First-principles data

Calculations on a zero-bias (short-circuit) wurtzite AlN(0001) capacitor with two NiO2-terminated LaNiO3(001) contacts (8 cation planes thick, cubic perovskite LaNiO3 strained to fit the film, single domain, at the interface that the polarization points toward) with r²SCAN+rVV10 (remark: not checked against measurements; an electrode reconstructed; an interface reacted) yield a 2D density of Al(film)···O(electrode) close contacts of 12.0 per nm², a minimum d(Al–O) across the interface (film Al, electrode O) of 1.81 Å, an average length of interfacial contacts between Al atoms of the film and O atoms of the electrode of 1.84 Å, a 2D density of Al(film)···Ni(electrode) close contacts of 14.4 per nm², a minimum d(Al–Ni) across the interface (film Al, electrode Ni) of 2.47 Å and an average length of interfacial contacts between Al atoms of the film and Ni atoms of the electrode of 2.62 Å.